Computed values

Formula & Space group & System & Functional & Calculated VBM–CBM gap [eV] \\
\hline
ordered HgS$_{0.5}$Te$_{0.5}$ & P3m1, No. 156 & +2% uniaxial deformation along [0001] & PW91 & 0.00 \\
ordered Mg$_{0.25}$Cd$_{0.75}$S$_{0.5}$Se$_{0.5}$ & P3m1, No. 156 & - & HSE06@PBE & 1.91 \\
ZnCuRh$_4$O$_8$ & F$\bar{4}$3m, No. 216 & - & PBE+U & 0.00 \\
LaTi$_2$BiO$_6$ & R32, No. 155 & - & HSE06 & 0.00 \\